- Ni(CO)4 adsorbed on Si-terminated NiSi2(111) precovered with 5.2 CO per nm², 1.15 nm² cell: rev-vdW-DF2 Ni–C bond distance in the adsorbate 1.81 angstrom, C–O bond distance in the adsorbate 1.15 angstrom